Simulation summary

DFT-PBEsol gives the (10-11) RhPt2Sn4 surface in R-3m (10.9 Å film) a work function of 4.3 eV.

DFT (r2SCAN) predicts that Ti4N in Cmmm has a density of states within about 0.4 eV of the Fermi energy of 0.749 states/eV per atom.

r²SCAN+D3(BJ) gives Bi4Te3SeS2 in Cm a formation energy from the elements of -0.4 eV/atom.

hybrid DFT (HSE06) gives ilmenite-type ZnTiO3 in R-3 a theoretical largest eigenvalue gap in the neighborhood of the Fermi level of 4.720 eV and a theoretical energy gap between occupied and unoccupied states of 4.720 eV. In the lab, it shows a band gap of 3.06 eV.

DFT-PBEsol gives a Sc_U center (site 1 of 4) in U4B3C5 in Pmm2 (12.5% Sc) a density of states within about 0.4 eV of the Fermi energy of 1.011 states/eV per atom.

WC predicts that a Co_Ca center in CaF2 in Fm-3m (1 in 8) has a theoretical largest eigenvalue gap in the neighborhood of the Fermi level of 2.204 eV and a theoretical energy gap between occupied and unoccupied states of 1.527 eV. Measurements on undoped CaF2 (Fm-3m) find a band gap of 12.0 eV (approximate value).

DFT-PBEsol gives NbWMo2C2 in P21 (remark: without LO-TO splitting) a top zone-centre optical mode of 735 cm-1.

DFT (r2SCAN) predicts that Y4Po3Te in Pm-3m has a density of states within about 0.4 eV of the Fermi energy of 0.600 states/eV per atom.

DFT-PBEsol predicts that a Cl_S center in Ag2In2SSe3 in C2 (1 in 4) has a substitutional energy of 0.4 eV.

hybrid DFT (HSE06) gives Mg9In2Sn in P4/mmm a density of states within about 0.4 eV of the Fermi energy of 0.335 states/eV per atom.

DFT (r2SCAN) predicts that a Te_Cr^0 center in CsCrTe2 in R-3m (28-atom cell) has a cell spin magnetic moment of 19 μ_B and a maximum atom-resolved spin moment of 3.427 μ_B.

DFT (r2SCAN) gives a W_Ti center (next to 8 Al and 4 Ti) in Ti3AgAl4 in P2/m (8.33% W) a density of states within about 0.4 eV of the Fermi energy of 0.625 states/eV per atom.